When monoclinic Ca7CuPt2O12 (space group #5) is calculated with r²SCAN, the rms vibrational amplitude of Pt in the a direction at 298 K is 0.056 Å, the rms displacement of Pt along the b axis at 298 K is 0.059 Å, the root-mean-square displacement of platinum along the c axis at 298 K is 0.055 Å, the rms vibrational amplitude of O in the a direction at 298 K is 0.086 Å, the rms displacement of O along the b axis at 298 K is 0.096 Å and the root-mean-square displacement of oxygen along the c axis at 298 K is 0.086 Å. We ran r²SCAN on rhombohedral Mn2AlCr3Se8 (space group #166) and found that its root-mean-square displacement of selenium along the c axis at 298 K is 0.086 Å and its root mean square atomic displacement (Se, ⊥ c, 298 K) is 0.088 Å. When monoclinic Al2Si2O7 (space group #15) is calculated with r²SCAN, the rms vibrational amplitude of Al in the a direction at 298 K is 0.064 Å, the rms displacement of Al along the b axis at 298 K is 0.057 Å, the root-mean-square displacement of aluminum along the c axis at 298 K is 0.060 Å, the rms vibrational amplitude of Si in the a direction at 298 K is 0.060 Å, the rms displacement of Si along the b axis at 298 K is 0.060 Å and the root-mean-square displacement of silicon along the c axis at 298 K is 0.054 Å. We ran r²SCAN on monoclinic Ca2RhSbO6 (space group #14) and found that its rms vibrational amplitude of Sb in the a direction at 298 K is 0.053 Å, its rms displacement of Sb along the b axis at 298 K is 0.052 Å, its root-mean-square displacement of antimony along the c axis at 298 K is 0.053 Å, its rms vibrational amplitude of O in the a direction at 298 K is 0.078 Å, its rms displacement of O along the b axis at 298 K is 0.079 Å and its root-mean-square displacement of oxygen along the c axis at 298 K is 0.081 Å. When monoclinic barium tellurate (BaTeO4) (space group #14) is calculated with r²SCAN, the rms vibrational amplitude of Ba in the a direction at 298 K is 0.090 Å, the rms displacement of Ba along the b axis at 298 K is 0.109 Å, the root-mean-square displacement of barium along the c axis at 298 K is 0.097 Å, the rms vibrational amplitude of Te in the a direction at 298 K is 0.086 Å, the rms displacement of Te along the b axis at 298 K is 0.070 Å and the root-mean-square displacement of tellurium along the c axis at 298 K is 0.084 Å. When orthorhombic antiperovskite Ca3GeO (space group #62) is calculated with r²SCAN, the rms vibrational amplitude of Ca in the a direction at 298 K is 0.111 Å, the rms displacement of Ca along the b axis at 298 K is 0.108 Å, the root-mean-square displacement of calcium along the c axis at 298 K is 0.107 Å, the rms vibrational amplitude of Ge in the a direction at 298 K is 0.096 Å, the rms displacement of Ge along the b axis at 298 K is 0.095 Å and the root-mean-square displacement of germanium along the c axis at 298 K is 0.095 Å. We ran r2SCAN+U on LiNbO3-type manganese titanate and found that its root-mean-square displacement of manganese along the c axis at 298 K is 0.084 Å, its root mean square atomic displacement (Mn, ⊥ c, 298 K) is 0.075 Å, its root-mean-square displacement of titanium along the c axis at 298 K is 0.061 Å, its root mean square atomic displacement (Ti, ⊥ c, 298 K) is 0.063 Å, its root-mean-square displacement of oxygen along the c axis at 298 K is 0.080 Å and its root mean square atomic displacement (O, ⊥ c, 298 K) is 0.074 Å. We ran r²SCAN on MgGeAs2 (space group I-42d) and found that its root-mean-square displacement of magnesium along the c axis at 298 K is 0.126 Å, its root mean square atomic displacement (Mg, ⊥ c, 298 K) is 0.114 Å, its root-mean-square displacement of germanium along the c axis at 298 K is 0.093 Å, its root mean square atomic displacement (Ge, ⊥ c, 298 K) is 0.097 Å, its root-mean-square displacement of arsenic along the c axis at 298 K is 0.105 Å and its root mean square atomic displacement (As, ⊥ c, 298 K) is 0.097 Å.